compound  theory  remark  migration barrier of the Hf_Rh–V_Rh complex in the [001] direction [eV]  migration barrier of the Hf_Rh–V_Rh complex in the [1-30] direction [eV]  E_m of the Hf interstitial/interstitialcy along [001] [eV]
Hf diffusion along the Σ5 (310)[001] symmetric tilt grain boundary in fcc Rh  GGA-PBEsol  the same calculation in r2SCAN missed its lab check  1.47  1.63  1.53